We ran rVV10 on monoclinic In₄S₃Se₃ in #6 and found that its average electron effective mass is 0.14 m₀.
We ran r²SCAN on tetragonal RaLi₂GeSe₄ in #121 and found that its average electron effective mass is 0.42 m₀.
When a Ru dopant on an In site (Ru_In) in zincblende indium monoantimonide in #216 (1/16 substitution) is calculated with r²SCAN, the net spin magnetization integrated over the cell is 1 μB and the highest spin moment of any atom is 0.629 μB.
When a neutral Rh monovacancy (V_Rh) in cubic SnRhZr₆ in #200 (periodic cell with 32 atoms) is calculated with HSE, the density of electronic states g(E) within roughly 0.4 eV on either side of the Fermi level is 0.877 states/eV per atom.
When a Ca dopant on a Sr site (Ca_Sr) in monoclinic In₄PdSr in #11 (1/4 substitution) is calculated with HSE, the substitution energy is 0.14 eV.
When a P dopant on a N site (P_N) in trigonal VLaN₂ in #144 (1/18 substitution) is calculated with r²SCAN+rVV10, the density of electronic states g(E) within roughly 0.4 eV on either side of the Fermi level is 0.594 states/eV per atom.
When a Sn dopant on an In site (Sn_In) in monoclinic InLa₃Mg₂ in #12 (1/4 substitution) is calculated with r²SCAN+SOC, the density of electronic states g(E) within roughly 0.4 eV on either side of the Fermi level is 0.880 states/eV per atom.
When a Zr dopant on a vanadium site (Zr_V) in orthorhombic V₂TaGe₆ in #21 (1/8 substitution) is calculated with HSE, the density of electronic states g(E) within roughly 0.4 eV on either side of the Fermi level is 0.318 states/eV per atom.